{"compound": "bare Ir(111)", "system": "surface Ir atom (bonded to 9 Ir, and to O of the adsorbate; 0.1 Å above the adsorbate-free surface's top heavy atom) beside reacted MoOCl4 (split into Cl3MoO (on Ir) and Cl (on Ir)), coverage 0.98 per nm²", "method": "r2SCAN on r2SCAN+rVV10 geometries", "remark": "other products may be lower", "Bader atomic charge q(Ir) in the electronic ground state [e]": 0.14, "QTAIM charge of Ir in the presence of the core hole, including the hole's charge [e]": -0.02}
{"compound": "Ir on Ta's site in amorphous Ta2N", "system": "mean over sites", "method": "r2SCAN meta-GGA", "remark": "a learned potential made the glass", "QB(Ir) [e]": -0.56, "V_Bader(Ir) [Å³]": 19.1, "magnetic moment of Ir [Bohr magnetons]": 0.0, "separation of the iridium atom from its closest neighbor [angstrom]": 2.09}
{"compound": "one Ir atom on free-standing pristine monolayer 1H-WSe2, at 2% biaxial tension", "system": "where it lands", "method": "r2SCAN+rVV10", "QB(Ir) [e]": -0.11, "local magnetic moment on the Ir atom from Hirshfeld partitioning [Bohr magnetons]": 0.64, "total spin moment M_tot [Bohr magnetons]": 1, "r_min(Ir–Se) [angstrom]": 2.35, "r_min(Ir–W) [angstrom]": 2.66}
{"compound": "added Ir atom in a-HfO2", "system": "total charge +1, sample mean over the set of cells", "method": "r2SCAN meta-GGA", "remark": "a learned potential made the glass", "Bader charge of iridium (Ir) at the saddle point of the diffusion hop [e]": 0.47, "M_tot at the migration TS [Bohr magnetons]": 0, "nearest-neighbour distance of Ir at the migration saddle point [angstrom]": 1.99, "glass strain energy at the top of the migration barrier [eV]": 3.55}
{"compound": "one Ir atom on a free-standing trigonal-prismatic (1H) NbS2 monolayer missing one S atom from its upper face", "system": "where the adatom comes to rest after approaching the upper face", "method": "rev-vdW-DF2", "QB(Ir) [e]": -0.63, "local magnetic moment on the Ir atom from Hirshfeld partitioning [Bohr magnetons]": 0.00, "total spin moment M_tot [Bohr magnetons]": 0, "r_min(Ir–Nb) [angstrom]": 2.48}
{"compound": "added Ir atom in a-W64B20N16", "system": "relaxation started from the biggest holes in the network, averaged over sites", "method": "r2SCAN meta-GGA", "remark": "a learned potential made the glass", "net atomic charge of Ir from Bader analysis, saddle point of the easiest hop [e]": -0.72, "Bader atomic volume of Ir at the saddle point of the lowest-barrier jump [Å³]": 17.3, "magnetic moment on Ir at the transition state for the lowest-energy-barrier hop [Bohr magnetons]": 0.0, "nearest-neighbour distance of Ir at the saddle point of the lowest-barrier hop [angstrom]": 2.03}
{"compound": "isolated Ir atom on substrate-free 1H-WS2 single layer with a same-side S vacancy pair on nearest-neighbour sites of the upper face", "system": "adatom site after deposition from below", "method": "r2SCAN+rVV10", "QB(Ir) [e]": 0.17, "local magnetic moment on the Ir atom from Hirshfeld partitioning [Bohr magnetons]": 0.61, "total spin moment M_tot [Bohr magnetons]": 1, "r_min(Ir–S) [angstrom]": 2.22, "r_min(Ir–W) [angstrom]": 2.66}
{"compound": "one Ir adatom on 4% biaxially tensile-strained free-standing monolayer 1H-MoS2 with two S vacancies, one on each face, as near as they can be", "system": "where the atom settles on the sheet", "method": "r2SCAN+rVV10", "QB(Ir) [e]": -0.70, "local magnetic moment on the Ir atom from Hirshfeld partitioning [Bohr magnetons]": 0.08, "total spin moment M_tot [Bohr magnetons]": 1, "r_min(Ir–Mo) [angstrom]": 2.36}
{"compound": "Ir atom occupying an Ti site in amorphous Ti38B25N37", "system": "arithmetic mean over sites", "method": "r2SCAN meta-GGA", "remark": "a learned potential made the glass", "QB(Ir) [e]": -0.03, "V_Bader(Ir) [Å³]": 17.8, "magnetic moment of Ir [Bohr magnetons]": 0.0, "separation of the iridium atom from its closest neighbor [angstrom]": 2.04}
{"compound": "added Ir atom in a-Al2O3", "system": "for q = -1, averaged over cells with only the lowest-energy site of each counted", "method": "r2SCAN meta-GGA", "remark": "a learned potential made the glass", "QB(Ir) [e]": -0.99, "total spin moment M_tot [Bohr magnetons]": 0}
{"compound": "added Ir atom in a-NbN", "system": "relaxation started from the biggest holes in the network, averaged over sites", "method": "r2SCAN meta-GGA", "remark": "a learned potential made the glass", "Bader charge of Ir at rest [e]": -0.46, "atoms-in-molecules (AIM) volume of Ir at its stable site [Å³]": 19.4, "magnetic moment of Ir at its equilibrium site [Bohr magnetons]": 0.0, "dNN of Ir at its relaxed site [angstrom]": 2.08}